Formula; Space group; Case; Functional; Calculated band gap [eV]; measured
NiGaSn; F-43m; -; HSE03; 0.00; -
TiMo2; Fd-3m; -; WC; 0.00; -
Ga4Al3NP6; R3m; -; DFT (r2SCAN); 0.85; -
Ga4P3As; P3m1; -; M06; 2.33; GaP0.75As0.25 (alloy, F-43m): band gap 2.12 eV (300 K, indirect, single-crystal epitaxial film, optical measurement)
Al5AsSb4; R3m; +3% uniaxial strain along [1-100], other dimensions held; rMGGAC; 1.29; -
Rb2AsCl5; I4mm; -; DFT (r2SCAN); 3.48; -
indium monobismuthide (InBi); P4/nmm; +2.4% biaxial strain parallel to (001), zero out-of-plane strain; hybrid DFT (HSE06); 0.00; -
Ra2AsI; R-3m; -; DFT (r2SCAN); 1.57; -